B2 CoGa (Pm-3m) | r2SCAN, for the best-conducting or the mean polarisation (remark: above a zero of ε1 at 1.49 eV that is too damped to count) | energy of the lowest plasmon for the best-conducting or the mean polarisation: 19.69 eV
Sn(NH2)2 (Cmc2_1) | HSE06 | calculated band gap: 1.02 eV